Calculated properties

| Crystal | Space group | Theory | Result |
|---|---|---|---|
| SrIr₂P₂ | P3₂21, #154 | r²SCAN | root-mean-square displacement of Sr along one axis at 298 K 0.083 angstrom; root-mean-square displacement of Ir along one axis at 298 K 0.064 angstrom; root-mean-square displacement of P along one axis at 298 K 0.068 angstrom |
| InAlN₂ | Pmc2₁, #26 | r²SCAN | root-mean-square displacement of In along one axis at 298 K 0.064 angstrom; root-mean-square displacement of Al along one axis at 298 K 0.061 angstrom; root-mean-square displacement of N along one axis at 298 K 0.066 angstrom |
| Sr₄SeS₃ | C2/m, #12 | r²SCAN+rVV10 | root-mean-square displacement of Sr along one axis at 298 K 0.091 angstrom; root-mean-square displacement of Se along one axis at 298 K 0.091 angstrom; root-mean-square displacement of S along one axis at 298 K 0.093 angstrom |
| Na2Tm2B2TeO10 | P21/c | r²SCAN | root-mean-square displacement of Na along one axis at 298 K 0.126 angstrom; root-mean-square displacement of Tm along one axis at 298 K 0.064 angstrom; root-mean-square displacement of B along one axis at 298 K 0.075 angstrom; root-mean-square displacement of Te along one axis at 298 K 0.059 angstrom; root-mean-square displacement of O along one axis at 298 K 0.086 angstrom |
| Ge₈Te₇Se | R3m, #160 | r²SCAN+rVV10 | root-mean-square displacement of Ge along one axis at 298 K 0.118 angstrom; root-mean-square displacement of Te along one axis at 298 K 0.103 angstrom; root-mean-square displacement of Se along one axis at 298 K 0.116 angstrom |
| Ca₂Ga₂O₅ | Ima2, #46 | r²SCAN | root-mean-square displacement of Ca along one axis at 298 K 0.082 angstrom; root-mean-square displacement of Ga along one axis at 298 K 0.069 angstrom; root-mean-square displacement of O along one axis at 298 K 0.084 angstrom |
| C4H4CuN4O6 | Pmna | r²SCAN+rVV10 | root-mean-square displacement of Cu along one axis at 298 K 0.120 angstrom; root-mean-square displacement of C along one axis at 298 K 0.136 angstrom; root-mean-square displacement of O along one axis at 298 K 0.182 angstrom; root-mean-square displacement of N along one axis at 298 K 0.137 angstrom; root-mean-square displacement of H along one axis at 298 K 0.205 angstrom |
| BaZnF₄ | Cmc2₁, #36 | r²SCAN | root-mean-square displacement of Ba along one axis at 298 K 0.119 angstrom; root-mean-square displacement of Zn along one axis at 298 K 0.092 angstrom; root-mean-square displacement of F along one axis at 298 K 0.130 angstrom |
| AgCoCr₄Se₈ | F4̄3m, #216 | r²SCAN | root-mean-square displacement of Ag along one axis at 298 K 0.111 angstrom; root-mean-square displacement of Co along one axis at 298 K 0.092 angstrom; root-mean-square displacement of Cr along one axis at 298 K 0.091 angstrom; root-mean-square displacement of Se along one axis at 298 K 0.092 angstrom |
| La2MgS4 | Pnma | r²SCAN+rVV10 | root-mean-square displacement of La along one axis at 298 K 0.108 angstrom; root-mean-square displacement of Mg along one axis at 298 K 0.122 angstrom; root-mean-square displacement of S along one axis at 298 K 0.115 angstrom |
| RbTbZnTe₃ | Cmcm, #63 | r²SCAN+rVV10 | root-mean-square displacement of Rb along one axis at 298 K 0.165 angstrom; root-mean-square displacement of Tb along one axis at 298 K 0.117 angstrom; root-mean-square displacement of Zn along one axis at 298 K 0.132 angstrom; root-mean-square displacement of Te along one axis at 298 K 0.117 angstrom |
| AgMgCrF₆ | P3̄1c, #163 | r²SCAN+U | root-mean-square displacement of Ag along one axis at 298 K 0.123 angstrom; root-mean-square displacement of Mg along one axis at 298 K 0.110 angstrom; root-mean-square displacement of Cr along one axis at 298 K 0.100 angstrom; root-mean-square displacement of F along one axis at 298 K 0.129 angstrom |
| Ca₃BiAs | Pmmn, #59 | r²SCAN+rVV10 | root-mean-square displacement of Ca along one axis at 298 K 0.126 angstrom; root-mean-square displacement of Bi along one axis at 298 K 0.111 angstrom; root-mean-square displacement of As along one axis at 298 K 0.094 angstrom |
| C2H10CdCl4N2 | P21/c | r²SCAN+rVV10 | root-mean-square displacement of N along one axis at 298 K 0.172 angstrom; root-mean-square displacement of H along one axis at 298 K 0.242 angstrom; root-mean-square displacement of Cd along one axis at 298 K 0.132 angstrom; root-mean-square displacement of C along one axis at 298 K 0.169 angstrom; root-mean-square displacement of Cl along one axis at 298 K 0.166 angstrom |
| MgB₇ | Imma, #74 | r²SCAN | root-mean-square displacement of Mg along one axis at 298 K 0.110 angstrom; root-mean-square displacement of B along one axis at 298 K 0.057 angstrom |
| Pt₂VS₆ | P1̄, #2 | r²SCAN+rVV10 | root-mean-square displacement of Pt along one axis at 298 K 0.085 angstrom; root-mean-square displacement of V along one axis at 298 K 0.109 angstrom; root-mean-square displacement of S along one axis at 298 K 0.098 angstrom |